Computed values

formula	symmetry	system	theory	energy of substitution [eV]
TaPd	P4/nmm, no. 129	scandium incorporated on the tantalum sublattice, site fraction 1/16	r2SCAN	-0.9